Computed values

Calculations on ScAuBa2O4 (space group P4/mmm, no. 123) with HSE06, on the structure from r2SCAN, of the electrons alone, at long wavelengths yield a birefringence Δn calculated with HSE06 of 0.096 and a HSE06 refractive index of 2.049. With HSE06, on the structure from r2SCAN, of the electrons alone, at long wavelengths, we obtain for orthorhombic GaNdO3 a birefringence Δn calculated with HSE06 of 0.033 and a HSE06 refractive index of 2.060. Calculations on CsZnBr3 (space group C2/m) with HSE06, on the structure from r2SCAN+rVV10, of the electrons alone, at long wavelengths yield a birefringence Δn calculated with HSE06 of 0.059 and a HSE06 refractive index of 1.717. With HSE06, on the structure from r2SCAN, of the electrons alone, at long wavelengths, we obtain for AlGa3N4 (space group Pm, no. 6) a birefringence Δn calculated with HSE06 of 0.031 and a HSE06 refractive index of 2.206. Calculations on Ga2BaAs2 (space group P21/c, no. 14) with HSE06, on the structure from r2SCAN+rVV10, of the electrons alone, at long wavelengths yield a birefringence Δn calculated with HSE06 of 0.430 and a HSE06 refractive index of 3.337. With HSE06, on the structure from r2SCAN+rVV10, of the electrons alone, at long wavelengths, we obtain for chalcopyrite BeSiAs2 a birefringence Δn calculated with HSE06 of 0.013 and a HSE06 refractive index of 3.048. Calculations on HfZnO3 (space group R3c, no. 161) with HSE06, on the structure from r2SCAN, of the electrons alone, at long wavelengths yield a birefringence Δn calculated with HSE06 of 0.028 and a HSE06 refractive index of 2.026. Calculations on Nb2Sn3ZnO9 (space group Cm, no. 8) with HSE06, on the structure from r2SCAN, of the electrons alone, at long wavelengths yield a birefringence Δn calculated with HSE06 of 0.099 and a HSE06 refractive index of 2.273. Calculations on orthorhombic CaHfO3 (space group Pnma) with HSE06, on the structure from r2SCAN, of the electrons alone, at long wavelengths yield a birefringence Δn calculated with HSE06 of 0.014 and a HSE06 refractive index of 1.965. With HSE06, on the structure from r2SCAN, of the electrons alone, at long wavelengths, we obtain for NbNa2F7 (space group C2/c, no. 15) a birefringence Δn calculated with HSE06 of 0.015 and a HSE06 refractive index of 1.445. Calculations on BiScSe3 (space group Pnma) with HSE06, on the structure from r2SCAN+rVV10, of the electrons alone, at long wavelengths yield a birefringence Δn calculated with HSE06 of 0.252 and a HSE06 refractive index of 3.037. Calculations on SiO2 (space group P212121, no. 19) with HSE06, on the structure from r2SCAN, of the electrons alone, at long wavelengths yield a birefringence Δn calculated with HSE06 of 0.002 and a HSE06 refractive index of 1.453. When SiO2 (quartz, P3121) is measured, the size of the birefringence is 0.009 (approximate value) and the refractive index is 1.54 (rounded). With HSE06, on the structure from r2SCAN, of the electrons alone, at long wavelengths, we obtain for Zr2BaO5 (space group Cmcm, no. 63) a birefringence Δn calculated with HSE06 of 0.035 and a HSE06 refractive index of 1.964. With HSE06, on the structure from r2SCAN, of the electrons alone, at long wavelengths, we obtain for IrN2 (space group P21/c, no. 14) a birefringence Δn calculated with HSE06 of 0.534 and a HSE06 refractive index of 3.680. Calculations on CuAlTe2 (space group I-42d) with HSE06, on the structure from r2SCAN+rVV10, of the electrons alone, at long wavelengths yield a birefringence Δn calculated with HSE06 of 0.002 and a HSE06 refractive index of 2.793. Measurements on it find a refractive index of 3.3 (chalcopyrite). Calculations on AlIn3As4 (space group P-43m, no. 215) with HSE06, on the structure from r2SCAN+rVV10, of the electrons alone, at long wavelengths yield a birefringence Δn calculated with HSE06 of 0.000 and a HSE06 refractive index of 3.223. With HSE06, on the structure from r2SCAN+rVV10, of the electrons alone, at long wavelengths, we obtain for CdHgPCl (space group Pna21, no. 33) a birefringence Δn calculated with HSE06 of 0.129 and a HSE06 refractive index of 2.183. Calculations on chalcopyrite GaCuS2 with HSE06, on the structure from r2SCAN, of the electrons alone, at long wavelengths yield a birefringence Δn calculated with HSE06 of 0.004 and a HSE06 refractive index of 2.540. In the lab, GaCuS2 (I-42d) shows a size of the birefringence of 0.0057 (ne < no) and a refractive index of 2.67 (chalcopyrite). Calculations on GaBiO3 (space group Pcca, no. 54) with HSE06, on the structure from r2SCAN+rVV10, of the electrons alone, at long wavelengths yield a birefringence Δn calculated with HSE06 of 0.114 and a HSE06 refractive index of 2.135. Calculations on Hf5K4O12 (space group P-3m1, no. 164) with HSE06, on the structure from r2SCAN, of the electrons alone, at long wavelengths yield a birefringence Δn calculated with HSE06 of 0.013 and a HSE06 refractive index of 1.868. With HSE06, on the structure from r2SCAN, of the electrons alone, at long wavelengths, we obtain for zincospiroffite (Zn2Te3O8) a birefringence Δn calculated with HSE06 of 0.239 and a HSE06 refractive index of 1.962. With HSE06, on the structure from r2SCAN+rVV10, of the electrons alone, at long wavelengths, we obtain for Pd3K2S4 (space group Fddd, no. 70) a birefringence Δn calculated with HSE06 of 0.399 and a HSE06 refractive index of 2.434. With HSE06, on the structure from r2SCAN+rVV10, of the electrons alone, at long wavelengths, we obtain for BiAgP2Se6 (space group R-3, no. 148) a birefringence Δn calculated with HSE06 of 0.651 and a HSE06 refractive index of 2.903. Calculations on Ta2AlO6 (space group P42/mnm, no. 136) with HSE06, on the structure from r2SCAN, of the electrons alone, at long wavelengths yield a birefringence Δn calculated with HSE06 of 0.819 and a HSE06 refractive index of 2.428.